Calculated properties

[r²SCAN] Co2VMg (110) (P4/mmm, #123), t_film = 6.1 Å (remark: doubtful): magnetic moment = 0.21 μ_B/atom
[HSE03] CoMgO3 (0001) (R-3, #148), t_film = 4.5 Å: magnetic moment = 0.20 μ_B/atom
[GGA-PBEsol] MnBiO3 (001) (Pnma, #62), t_film = 8.1 Å: magnetic moment = 0.80 μ_B/atom
[r2SCAN+rVV10] TiCoAl2 (R-3m), (11-20) surface, 8.3 Å film: magnetic moment = 0.52 μ_B/atom
[HSE06] Pt2VMoSe8 (P2, #3), two-dimensional crystal, thickness of 2 layers: magnetic moment = 0.08 μ_B/atom
[r²SCAN] Ga2Co5Mn (100) (I4/mmm, #139), t_film = 10.0 Å: magnetic moment = 1.34 μ_B/atom
[HSE12s] Cu4Ni5 (001) (I4/mmm, #139), t_film = 3.5 Å (remark: doubtful): magnetic moment = 0.57 μ_B/atom
[r²SCAN] CrTaTi2N3 (C2/m, #12): magnetic moment = 0.15 μ_B/atom